DFT results

single Ru adatom at a B step of stepped Ru(0001) (triangular microfacet, every third step-edge site being Sn)
functional: transition-state theory on RPBE with PBEsol's prefactor
remark: the same calculation in r2SCAN+rVV10 missed its lab check on barriers; functionals disagree on its spin; the added element's arrangement is assumed
hopping rate per path for step descent at 25 °C: 6.1 s⁻¹
hopping rate per path for step descent at 100 °C: 1300 s⁻¹
hopping rate per path for step descent at 250 °C: 630000 s⁻¹
hopping rate per path for step descent at 400 °C: 1.9e+07 s⁻¹

a single Ir adatom at a B step (with a triangular microfacet), with Al in every second site of its edge, of Ir(111)
functional: transition-state theory on RPBE with r2SCAN+rVV10's prefactor
remark: the same calculation in r2SCAN+rVV10 missed its lab check on barriers; the adatom is metastable, as it's lower once it enters or rearranges the surface; the added element's arrangement is assumed
hopping rate per path for step descent at 25 °C: 2.4 s⁻¹
hopping rate per path for step descent at 100 °C: 610 s⁻¹
hopping rate per path for step descent at 250 °C: 330000 s⁻¹
hopping rate per path for step descent at 400 °C: 1.1e+07 s⁻¹

isolated Co atom adsorbed at the B-type ledge of Cu(111) (triangular microfacet geometry)
functional: transition-state theory on RPBE with r2SCAN+rVV10's prefactor
remark: the same calculation in r2SCAN+rVV10 missed its lab check on barriers
hopping rate per path for step descent at 25 °C: 6700 s⁻¹
hopping rate per path for step descent at 100 °C: 350000 s⁻¹
hopping rate per path for step descent at 250 °C: 3.2e+07 s⁻¹
hopping rate per path for step descent at 400 °C: 3.9e+08 s⁻¹

lone molybdenum adatom at a close-packed step on Mo(110) whose edge has tantalum in every second site
functional: transition-state theory on RPBE with r2SCAN+rVV10's prefactor
remark: the same calculation in r2SCAN+rVV10 missed its lab check on barriers; the added element's arrangement is assumed
hopping rate per path for step descent at 25 °C: 2.6e-21 s⁻¹
hopping rate per path for step descent at 100 °C: 1.2e-14 s⁻¹
hopping rate per path for step descent at 250 °C: 4.8e-07 s⁻¹
hopping rate per path for step descent at 400 °C: 0.0079 s⁻¹